DFT results

amorphous InGaZnO4 (cooled at 3 K/ps), Zn atom (bonded to 4 O; 3.69 Å from the defect) at an O vacancy (charge +2; the missing O was bonded to 2 In, 1 Ga and 1 Zn; nearest metals In at 2.4 Å, In at 2.5 Å, Zn at 2.5 Å, Ga at 2.9 Å and Ga at 3.4 Å) by HSE06 on r²SCAN geometries (remark: such values missed their lab check; a learned potential made the glass; the sign means little, as η is near 1) → ⁶⁷Zn quadrupole coupling constant (C_Q) -35.7 MHz